First-principles data

crystal	symmetry	functional	energy of formation [eV per atom]
RbNiRhCl6	P312, No. 149	r2SCAN+U+rVV10	-1.22
ScPd6Au	P4/mmm, No. 123	r²SCAN	-0.47